| Formula | System | Functional | Remark | Result |
|---|---|---|---|---|
| added oxygen atom in amorphous W₆₄B₂₀N₁₆ | before zero-point correction, for one supercell, atom in its lowest-energy position 1.99 Å, 2.19 Å, 2.21 Å and 2.27 Å from four nearby W atoms | RPBE on rescaled r2SCAN geometries | not checked against measurements; a most stable site has a host atom moved to another place, and a lower one may have been missed; a learned potential made the glass | solution energy at the most stable site (per atom, from triplet O2 gas) -2.11 eV |
| added boron atom in amorphous Al₆₀Ti₄₀ | in one cell, at the most stable site, with nearby atoms Al 2.18, Al 2.23, Ti 2.34, Ti 2.38, Ti 2.41, Al 2.42, Ti 2.42, Al 2.44 Å away, without zero-point energy | PBEsol on rescaled r2SCAN geometries | not checked against measurements; a site's energy may be too low, if the glass itself settled; a most stable site has a host atom moved to another place, and a lower one may have been missed; a learned potential made the glass | solution energy at the most stable site (per atom, from α-rhombohedral B) -0.99 eV |
| an extra N atom in amorphous Ta4N | in one cell, at the most stable site, with nearby atoms Ta 2.08, Ta 2.09, Ta 2.11, Ta 2.14, Ta 2.15 Å away, without zero-point energy | r²SCAN | not checked against measurements; a learned potential made the glass | solution energy at the most stable site (per atom, from N2 gas) -2.92 eV |
| added argon atom in amorphous Ti₃₅Al₁₅N₅₀ | in one cell, at the most stable site, with nearby atoms Ti 2.57, Ti 2.58, Ti 2.58, N 2.69, Al 2.71, N 2.72, N 2.83, N 2.83, N 2.85, Ti 3.01, Ti 3.06, Ti 3.16 Å away, without zero-point energy | PBEsol on rescaled r2SCAN geometries | not checked against measurements; a most stable site has a host atom moved to another place, and a lower one may have been missed; a learned potential made the glass | solution energy at the most stable site (per atom, from Ar gas) 3.01 eV |
| added bromine atom in amorphous Ta₃₆Si₁₄N₅₀ | in one cell, at the most stable site, with nearby atoms Ta 2.74, N 2.83, Si 2.86, Ta 2.88, N 2.94, Ta 2.95, N 3.00, Ta 3.06, Ta 3.14, Ta 3.46 Å away, without zero-point energy | PBEsol on rescaled r2SCAN geometries | not checked against measurements; a most stable site has a host atom moved to another place, and a lower one may have been missed; a learned potential made the glass | solution energy at the most stable site (per atom, from Br2 gas) -0.52 eV |
| added nitrogen atom in amorphous Ru₇₂B₂₈ | averaged over supercells, no ZPE correction | PBEsol on rescaled r2SCAN geometries | not checked against measurements; a most stable site has a host atom moved to another place, and a lower one may have been missed; a learned potential made the glass | solution energy at the most stable site (per atom, from N2 gas) 0.00 eV |
| added carbon atom in amorphous Ru₇₀Ta₃₀ | in one cell, at the most stable site, with nearby atoms Ru 1.98, Ru 2.01, Ru 2.12, Ru 2.14, Ta 2.15, Ta 2.31 Å away, without zero-point energy | r²SCAN | not checked against measurements; a learned potential made the glass | solution energy at the most stable site (per atom, from diamond) -0.27 eV |